According to r2SCAN+rVV10, a Se atom (bonded to 2 H, and to Ti of the surface) of intact adsorbed H2Se on bare TiN(100) (coverage 0.86 per nm²) has a bond length Se-H of 1.47 Å, a bond length Se-Ti (to the surface) of 2.81 Å and a height above the adsorbate-free surface's top heavy atom of 2.7 Å.